Task: estimate the PET-OMat-S (machine-learned potential) result for AuNiSb2 in P-3m1, No. 164.
Answer: lowest optical phonon at the zone centre (negative if imaginary) 64.04 cm⁻¹

Task: estimate the r2SCAN result for the (10-10) wurtzite CSi surface (16.0 Å slab, dangling bonds saturated with H).
Answer: ionization potential 5.10 eV

Experimentally, Hf0.5Ti0.5O2 (phase not stated) has a static permittivity of 34.6 (ceramic, furnace-cooled (low) form).
Q: What does PBEsol give for ordered Hf0.5Ti0.5O2 in I41/a, No. 88?
A: The static dielectric constant is 31.2.

Task: estimate the PET-OMAD-S (machine-learned potential) result for OsSbSe in P21/c.
Answer: volume 19.8 Å³ per atom

Task: estimate the r2SCAN result for the (110) LiN3Si2 surface in Cmc21, No. 36 (9.2 Å thick film).
Answer: electron affinity 1.49 eV

Q: What does PBE give for the (10-10) surface of Hf2ZrTa3N6 in P-62m (13.7 Å film)?
A: The density of states within about 0.2 eV of the Fermi level is 0.420 states/eV per atom.

Task: estimate the LDA result for the (11-20) AlAuTe2 surface in P3m1, No. 156 (8.8 Å thick film) (remark: doubtful: it includes the strain energy of another functional's geometry).
Answer: surface energy 0.05 J/m²

Task: estimate the r²SCAN+D3(BJ)-ATM result for Cu3NbS2Se2 in Cmm2, No. 35.
Answer: hole mass (harmonic mean over directions) 0.661 m_e, highest zone-centre vibration of the computed cell 423.4 cm⁻¹ and energy of mixing from Cu3NbS4 and Cu3NbSe4 in the P-43m structure -3.283 meV/atom

Q: What does PBE+D3(BJ) give for ordered In0.8Al0.2P in I-4, No. 82 (remark: doubtful: it includes the strain energy of another functional's geometry)?
A: The formation energy is -0.28 eV per atom.

Measurements on InN (P63mc) find an electron affinity of 5.8 eV (approximate).
Task: estimate the r2SCAN result for the (11-20) wurtzite InN surface in P63mc, No. 186 (10.6 Å thick film).
Answer: electron affinity 4.90 eV

Task: estimate the PW91 result for AlAsGa3In2Sb5 in Cm, No. 8 (remark: doubtful: it includes the strain energy of another functional's geometry).
Answer: energy of mixing from In2Ga3AlAs6 and In2Ga3AlSb6 in the Cm structure 15.72 meV/atom

Task: estimate the PW91 result for the (110) NbO2 surface in I41/a, No. 88 (10.3 Å thick film).
Answer: work function 3.81 eV